Computed values

## hexagonal Ag1 Rb1 Te1 in P-6m2, no. 187
PET-MAD-S 1.6 (machine-learned potential) results
elastic constant C44: 10.16 GPa
Poisson's ratio (Voigt–Reuss–Hill average): 0.274
longitudinal acoustic velocity (polycrystalline average): 3.010 km/s
S-wave velocity of the polycrystalline material: 1.679 km/s
Debye temperature from elastic constants: 170.4 K